First-principles data

LAK on r2SCAN geometries gives an O atom (bonded to 3 Ga and 1 Zn at 1.81 to 2.21 Å) in reduced-density amorphous InGaZnO4 (ρ = 4.75 g cm⁻³) (quenched sample no. 7, free of defects) (remark: such values missed their lab check; a learned potential made the glass) a ¹⁷O C_Q of -2.84 MHz.